Simulation summary

crystal & symmetry & system & functional & remark & low-frequency dielectric constant & lab value \\
\hline
Br2LiRb & Immm, No. 71 & at 4.5 GPa & r2SCAN & - & 4.9 & - \\
InGaSe3 & Cc & - & PBEsol & doubtful & 12.8 & - \\
Br6IrK2Li & P-3m1, No. 164 & - & PBEsol & - & 10.4 & - \\
AgLaO2 & R-3m, No. 166 & - & r2SCAN & - & 11.5 & - \\
Al4GeO8 & C2/m, No. 12 & - & PBEsol & - & 8.8 & - \\
Mg2Cd2Se2TeS & P1 & - & r²SCAN+D4 & - & 8.2 & - \\
As2Ba3Br3PSr3 & Cm, No. 8 & - & r2SCAN & - & 12.3 & - \\
Bi5O12SbW & P1, No. 1 & +4.5% biaxial strain in the (010) plane & PBEsol & - & 48.3 & - \\
yavapaiite-type BaHfO8P2 & - & +0.75% uniaxial strain along [001] & r2SCAN & - & 12.7 & - \\
BeCd3TeS3 & R3m & - & PBEsol & doubtful & 10.5 & - \\
2H-CuO2Sc & - & -2% uniaxial strain along [1-100] & r2SCAN & - & 12.3 & - \\
HfO4Sn & Pnc2, No. 30 & - & r2SCAN & - & 15.6 & - \\
LiS2Y & I41/amd, No. 141 & -0.8% biaxial strain in the (001) plane & r2SCAN & - & 23.2 & - \\
Cu3FrS2 & P-3m1, No. 164 & - & PBEsol & - & 7.3 & - \\
2H-CSi & - & - & r²SCAN+D4 & - & 10.0 & CSi (hexagonal (α), P63mc): static permittivity 10 \\
KCd2InSe2S2 & Fmm2 & - & r2SCAN & - & 9.4 & - \\
F2Hg & Pnma, No. 62 & - & r2SCAN & - & 15.0 & - \\
O7P2Sr2 & C2/m, No. 12 & - & r²SCAN+D3(BJ) & - & 8.4 & O7P2Sr2 (α, Pnma): static permittivity 7.1 (ceramic, at microwave frequency) \\
BrCoO6Sr & P312, No. 149 & -1% uniaxial strain along [0001] & PBEsol & doubtful & 13.2 & - \\
InIrLiTa & F-43m, No. 216 & - & PBEsol & - & 33.4 & - \\
Ca2MgO3 & P-3m1 & - & r2SCAN & - & 13.7 & - \\
ClNSrZn & Cm, No. 8 & - & PBEsol & - & 15.6 & - \\
Br2ClF4IK4 & Amm2, No. 38 & - & r2SCAN & - & 7.2 & - \\
orthorhombic perovskite O3SrZr & Pnma, No. 62 & +6.75% shear strain between [010] and [100] & r2SCAN & - & 37.8 & unstrained O3SrZr (Pnma): static permittivity 38 (ceramic, 293 K, at 1 MHz) \\
AcAlLi2SSe3 & Cm, No. 8 & - & r2SCAN & - & 12.7 & - \\
AuCuRb2Se2 & C2/m, No. 12 & -1% uniaxial strain along [100] & PBEsol & - & 8.6 & - \\
IInO6Sr & P312, No. 149 & on the lattice of RaInO6I & GAM & - & 15.0 & - \\
CaO6PdSb2 & R3, No. 146 & - & r2SCAN & doubtful: this method may have relaxed the cell to another structure than the given one & 10.2 & - \\
B2PbS3Se & C2, No. 5 & - & PBEsol & - & 24.8 & - \\
CaF6Pb & Fm-3m, No. 225 & at 8 GPa & PBEsol & - & 7.3 & - \\
Al2Se3 & I41md, No. 109 & - & r2SCAN & - & 6.8 & - \\
Zn4SeS2Te & I-4 & - & PBEsol & - & 10.3 & - \\